{"formula": "the reaction CH3CH2I* → CH3CHI* + H* on Ru(0001) precovered with 4.9 C2H5 per nm²", "case": "1.02 nm² cell", "xc": "r2SCAN+rVV10//rev-vdW-DF2", "remark": "the same calculation in rev-vdW-DF2 missed its lab check on clean surfaces' barriers; the layer has a lower arrangement that the search missed; the barrier may be too high, as the path starts above the reactants' lowest state; the layer rearranges into a higher form than its reference, and a lower one may exist; the search may have missed a lower arrangement of the layer; a reactant or product has no intact minimum", "activation barrier from the adsorbed reactant [eV]": 1.47, "energy of the transition state relative to the gas-phase reactant [eV]": 0.44}
{"formula": "tetragonal SrTiO3(001) exposing a bare SrO surface plane", "case": "etch step PF3(g) → F (on 3 Sr and 1 Ti) + PF2 (on 1 O and 2 Sr), with the surface's Ti-O, Sr-O and Sr-O parted (PF3 breaking its P-F bond), 1.21 nm² cell", "xc": "RPBE//r2SCAN+rVV10", "remark": "not checked against measurements", "reaction energy (from the separated reactants to the product) [eV]": -2.54}
{"formula": "COOH adsorbed on the (111) face of rhodium with an existing adlayer of 1.9 EtCp/nm²", "case": "1.57 nm² cell", "xc": "RPBE//rev-vdW-DF2", "remark": "the same calculation in rev-vdW-DF2 missed its lab check on clean surfaces; the clean surface's cell may differ in width", "change in adsorption energy from the clean surface (positive if weaker) [eV]": 0.03}
{"formula": "TaSi2", "sg": "P6222", "case": "Y on Si's site", "xc": "PBEsol on r2SCAN geometries", "remark": "not checked against measurements", "solution energy (against bulk Y and bulk Si) [eV]": 3.21}
{"formula": "SiBrCl* on Si-terminated Mo5Si3(110)", "xc": "r2SCAN+rVV10//rev-vdW-DF2", "remark": "the same calculation in rev-vdW-DF2 missed its lab check", "formation energy (against HCl(g), SiH4(g), HBr(g) and H2(g)) [eV]": -2.85}
{"formula": "bilayer of MoSiGeN4 (N-Si-N-Mo-N-Ge-N from the bottom) on MoSiGeN4 (N-Ge-N-Mo-N-Si-N from the bottom) midway between AbBcBbA BaAcAaB and AbBcBbA CbBaBbC stacking", "case": "sites lettered from the bottom, anions in capitals", "xc": "rev-vdW-DF2", "remark": "not checked against measurements", "energy relative to AbBcBbA BaAcAaB stacking [meV per unit cell]": 39.03, "interlayer spacing between the facing atomic planes [Å]": 3.089}
{"formula": "amorphous indium gallium zinc oxide with an atomic ratio of In:Ga:Zn = 3:2:1", "case": "O atom (bonded to 1 In, 1 Ga and 1 Zn; 3.64 Å from the defect) at an O vacancy holding one H (charge -1; as H on metal; the missing O was bonded to 1 In, 2 Ga and 1 Zn; nearest metals Ga at 1.8 Å, Ga at 2.2 Å, In at 2.5 Å, Ga at 3.0 Å and Zn at 3.2 Å)", "xc": "r2SCAN", "remark": "not checked against measurements; a learned potential made the glass; it may ionize in a larger cell; metals trap two of the electrons, and in HSE06 such forms are almost never as stable as charge +1; includes a lasting rearrangement of the glass; without the cell's charged background, about 0.2 eV higher per unit of positive charge; with the core hole its sign may differ", "initial-state O 1s binding-energy shift (relative to its element's mean in the defect-free film) [eV]": -0.46, "initial-state O 1s binding-energy shift (relative to the same atom without the defect) [eV]": -0.28}
{"formula": "gaseous Ta(NMe2)2", "case": "name: bis(dimethylamido)tantalum", "xc": "binary-encounter-Bethe (BEB) theory on Hartree-Fock orbitals with an ωB97M-V threshold", "remark": "not checked against measurements", "total electron-impact ionization cross section at 8 eV [Å²]": 0.913}